{"formula": "otherwise H-covered Si(001)-(2×1) with SB steps (rebonded)", "case": "reaction Si2H6(g) → Si2H5* + H* (dissociative adsorption) at two neighbouring rebonded atoms at a step's foot (bare Si and bare Si), slab model with a 4.73 nm² lateral cell", "xc": "r²SCAN+rVV10", "remark": "not checked against measurements", "reactant adsorption energy (negative if bound) [eV]": -0.40, "product energy referenced to the separated reactants [eV]": -2.60}
{"formula": "amorphous SiO2 with 4.1 OH per nm²", "case": "etch step (*O)3Si(OH) + SF4(g) → (*O)3SiF + SF3(OH)(g) (SF4 replacing OH), at a site where one Si atom starts bonded to O at 1.59, O at 1.61, O at 1.64, O at 1.65 Å, 1.45 nm² cell", "xc": "HSE06-D3(BJ)//r²SCAN+rVV10", "remark": "not checked against measurements; one patch of a glass that a learned potential made; one site of one small amorphous model; the surface is metastable, as it has a lower form", "reactant adsorption energy before reaction (negative means binding) [eV]": -0.44, "energy of reaction between the separated reactants and the separated products [eV]": -0.35, "reaction energy from the separated reactants to the separated products, at the best site found [eV]": -0.55, "ΔE_rxn (separated reactants → adsorbed products, before desorption) [eV]": -0.58}